Calculated properties

At the r²SCAN+rVV10 level, the etch step (*Ge)2(*GeCl)SiCl + HCl(g) → (*Ge)(*GeCl)SiCl2 + *GeH (HCl breaking the Si-Ge back bond; Ge in place of three of the site's Si neighbours) on dimerized Si(100)-(2×1) with one terminal Si-Cl bond per dimer atom (1.18 nm² cell) shows a ZPE correction to Ea (adsorbed state → TS) of -0.06 eV, a zero-point vibrational energy (ZPVE) contribution to the transition state energy relative to isolated reactants of -0.03 eV, a ZPE correction to the reactant adsorption energy of 0.03 eV and a ZPE correction to the reaction energy (separated reactants → product) of 0.05 eV.

According to r²SCAN+rVV10, the etch step (*O)3Si(OH) + HF(g) + NH3(g) → (*O)2SiF(OH) + *OH + NH3(g) (HF breaking the Si-O back bond, with NH3 as the proton's relay) on α-quartz SiO2(10-10) with 7.6 vicinal silanols per nm² (1.31 nm² cell) has a ZPE correction to Ea (adsorbed state → TS) of -0.01 eV, a zero-point vibrational energy (ZPVE) contribution to the transition state energy relative to isolated reactants of 0.15 eV, a ΔE_ZPE (coadsorption of both molecules, before reaction) of 0.16 eV and a zero-point correction ΔE_ZPE to the energy of reaction from isolated reactants to isolated products of 0.10 eV.